First-principles data

formula & system & method & remark & minimum approach distance at an energy of 1000 eV [Å] & minimum approach distance at an energy of 3000 eV [Å] \\
\hline
isolated system of one neutral sodium atom and one neutral aluminum atom & lowest state identified, atoms colliding head-on, vs. initial relative kinetic energy & scalar-relativistic r2SCAN & not checked against measurements & 0.3446 & 0.2108 \\